| Crystal | Space group | System | Functional | Result |
|---|---|---|---|---|
| YAl3N4 | Cm | Mo replacing Y, alloy with an ordered atomic arrangement | HSE06 | nearest-neighbour distance dNN of Mo (neighbour: N), charge 0 1.95 Å; Δr(Mo) from the lattice site, q = 0 0.24 Å; nearest-neighbour distance dNN of Mo (neighbour: N), charge -1 2.00 Å; Δr(Mo) from the lattice site, q = -1 0.31 Å |
| ScAl7N8 | Cm | Mo replacing Al, chemically ordered alloy, 2a site, 4 N neighbors, mean bond length 1.91 Å | r2SCAN | nearest-neighbour distance dNN of Mo (neighbour: N), charge 0 2.05 Å; Δr(Mo) from the lattice site, q = 0 0.28 Å; nearest-neighbour distance dNN of Mo (neighbour: N), charge -1 2.13 Å; Δr(Mo) from the lattice site, q = -1 0.23 Å; nearest-neighbour distance dNN of Mo (neighbour: N), charge -2 2.08 Å; Δr(Mo) from the lattice site, q = -2 0.32 Å |
| Al7BN8 | Cm | Mo replacing Al, ordered-alloy cell, site 4b, N coordination number 4, mean interatomic distance to these N atoms 1.90 Å | DD-RSH-CAM | nearest-neighbour distance dNN of Mo (neighbour: N), charge +3 1.77 Å; Δr(Mo) from the lattice site, q = +3 0.16 Å; nearest-neighbour distance dNN of Mo (neighbour: N), charge +2 1.80 Å; Δr(Mo) from the lattice site, q = +2 0.14 Å; nearest-neighbour distance dNN of Mo (neighbour: N), charge +1 1.92 Å; Δr(Mo) from the lattice site, q = +1 0.16 Å |
| cubic BN | - | Mo at an interstitial site | r2SCAN | nearest-neighbour distance dNN of Mo (neighbour: N), charge +3 1.83 Å; nearest-neighbour distance dNN of Mo (neighbour: N), charge +2 1.86 Å; nearest-neighbour distance dNN of Mo (neighbour: B), charge +1 1.88 Å; nearest-neighbour distance dNN of Mo (neighbour: B), charge 0 1.88 Å; nearest-neighbour distance dNN of Mo (neighbour: B), charge -2 1.88 Å |
| GaAl7N8 | Cm | Mo at an interstitial site, alloy with an ordered atomic arrangement | DD-RSH-CAM | nearest-neighbour distance dNN of Mo (neighbour: N), charge +3 2.05 Å; nearest-neighbour distance dNN of Mo (neighbour: N), charge +2 2.07 Å; nearest-neighbour distance dNN of Mo (neighbour: N), charge +1 2.18 Å; nearest-neighbour distance dNN of Mo (neighbour: N), charge 0 2.22 Å; nearest-neighbour distance dNN of Mo (neighbour: N), charge -2 2.24 Å |